First-principles data

| Compound | Symmetry | System | Method | Remark | Result |
|---|---|---|---|---|---|
| ordered MoSSe0.5Te0.5 | P3m1 | +2% uniaxial strain along [11-20], other dimensions held | DFT-HSE06 | - | calculated VBM–CBM gap 0.6 eV |
| ordered YAl2.5Ga0.5N4 | P4/mmm | - | DFT-PBE | doubtful: it includes the strain energy of another functional's geometry | formation enthalpy -0.9 eV atom⁻¹ |